DFT results

crystal; case; method; remark; ¹⁷O NMR quadrupolar coupling parameter C_Q [MHz]
amorphous indium gallium oxide with an atomic In:Ga ratio of 1:2; "O atom (bonded to 1 In and 2 Ga; 3.50 Å from the defect) at interstitial H (charge -1; as a hydroxyl; nearest metals Ga at 2.4 Å, In at 2.7 Å, Ga at 2.8 Å, Ga at 3.1 Å and Ga at 3.2 Å)"; HSE06 on r²SCAN geometries; "such values missed their lab check; a learned potential made the glass; metals trap two of the electrons, and in HSE06 such forms are almost never as stable as charge +1; includes a lasting rearrangement of the glass"; -5.58
amorphous In-Ga-Zn oxide (In:Ga:Zn = 3:2:1); "O atom (bonded to 2 In and 1 Ga; to 2 In and 2 Ga without the defect; 3.73 Å from the defect) at interstitial H (charge -1; as a hydroxyl; nearest metals Ga at 2.3 Å, Ga at 2.5 Å, In at 2.6 Å, In at 3.1 Å and In at 3.2 Å)"; LAK on r²SCAN geometries; "such values missed their lab check; a learned potential made the glass; metals trap two of the electrons, and in HSE06 such forms are almost never as stable as charge +1; includes a lasting rearrangement of the glass"; 1.86